Simulation summary

DFT-r2SCAN gives monoclinic Ga4Al2NP3As2 [Pm] a formation enthalpy of -0.49 eV atom⁻¹.